We ran DFT (PBE) on Sr$_3$GaPO$_7$ (P6$_3$mc, No. 186) and found that its ΔH$_f$ is -2.56 eV atom⁻¹. We ran TPSS on Ag2Nb2O3Se3 (R3) (at 16 GPa) (remark: doubtful) and found that its electronic density of states near the Fermi level (within about 0.2 eV) is 0.269 states/eV per atom. When In4GaP2As3 (R3m) is calculated with PET-MAD-S 1.6 (machine-learned potential) (remark: without LO-TO splitting), the highest-frequency Γ mode without LO–TO splitting is 345 1/cm. We ran PET-MAD-S 1.6 (machine-learned potential) on B2 WMo (Pm-3m) and found that its ΔH$_f$ is 0.00 eV atom⁻¹. We ran DFT (PBEsol) on MgZn$_5$Te$_6$ (R3, No. 146) and found that its orientationally averaged effective hole mass (harmonic average) is 0.249 m_0. We ran DFT (PBEsol) on W$_8$SiCN$_6$ (Fmm2, No. 42) and found that its atomic volume is 10.8 Å^3/atom. We ran DFT (PBE) on ordered InSb$_{0.5}$As$_{0.5}$ (Pmm2, No. 25) and found that its atomic volume is 33.0 Å^3/atom. When ordered In$_{0.25}$Ga$_{0.75}$Se$_{0.5}$S$_{0.5}$ (P3m1, No. 156) is calculated with PBE+D3(BJ) (remark: without LO-TO splitting), the highest-frequency Γ mode without LO–TO splitting is 330 1/cm. When ordered Mg$_{0.25}$Cd$_{0.5}$Zn$_{0.25}$Se (I$\bar{4}$, No. 82) is calculated with DFT (PBE), the electron effective mass is 0.11 m_0. When tetragonal barium titanium oxide (P4mm, No. 99) (+5.4% shear deformation between [110] and [001]) is calculated with GW (G0W0 from PBE) (remark: doubtful: the cells may differ in a second way, such as a distortion that only some of them made, so their differences needn't come from the stated change), the calculated E$_{gap}$ is 3.73 eV. In the lab, unstrained BaTiO3 (perovskite, P4mm) shows a band gap of 3.3 eV (approximate). We ran DFT (PBEsol) on ordered Cd$_{0.25}$Zn$_{0.75}$Se$_{0.75}$Te$_{0.25}$ (Cm, No. 8) ([010] axis strained uniaxially by -1.2%) and found that its longest Se bond length in the first coordination shell is 2.600 Å and its average lateral strain is 0.364 %. We ran PET-OMat-S (machine-learned potential) on TiNiSi (F$\bar{4}$3m, No. 216) and found that its longitudinal sound velocity v$_l$ (polycrystalline) is 7.089 km/s, its polycrystalline shear wave velocity is 4.181 km/s and its Θ$_D$ (elastic) is 566.2 K. When NaIO$_2$F$_2$ (Cmcm, No. 63) (+2.4% biaxial strain parallel to (010), zero out-of-plane strain) is calculated with HSE06@PBE, the calculated E$_{gap}$ is 5.87 eV. We ran DFT (PBE) on ScCuTi$_2$O$_6$ (I$\bar{4}$2m, No. 121) and found that its atomic volume is 10.7 Å^3/atom. When cubic BZO (Pm$\bar{3}$m, No. 221) is calculated with DFT (PBE) (remark: doubtful), the static k value is 65.1. In experiments on it, the static permittivity is 43 (perovskite, 298 K). When L10 iron platinum (P4/mmm, No. 123) is calculated with MACE-MPA-0 (machine-learned potential) (remark: without LO-TO splitting), the highest-frequency Γ mode without LO–TO splitting is 198 1/cm.